| formula | symmetry | system | method | near-Fermi-level density of states (DOS, window half-width ≈ 0.4 eV) [states/eV per atom] |
|---|---|---|---|---|
| Nb4N5 | I4/m | Hf substituting for Nb, 6.25% Hf | mBEEF | 0.207 |